{"compound": "InY4S3", "space_group": "I4/mmm", "method": "LDA", "DOS within ~0.2 eV of E_F [states/eV per atom]": 0.297}
{"compound": "Fe5PtCoNi3", "space_group": "P4mm", "system": "-0.8% biaxial strain in the (001) plane", "method": "PBEsol", "DOS within ~0.2 eV of E_F [states/eV per atom]": 0.837, "spin polarization ratio near the Fermi energy [%]": -43.90, "largest single-site spin moment (m_max) [Bohr magnetons]": 2.657, "strain-induced change in total energy [meV atom⁻¹]": 1.141, "half-trace of the in-plane stress tensor (compression negative) [GPa]": -2.174}
{"compound": "Mo2PtSe2Te4", "space_group": "P-6m2", "method": "rev-vdW-DF2", "DOS within ~0.2 eV of E_F [states/eV per atom]": 0.405}
{"compound": "AlIn3N2P2", "space_group": "Pmm2", "method": "PBEsol", "DOS within ~0.2 eV of E_F [states/eV per atom]": 0.098}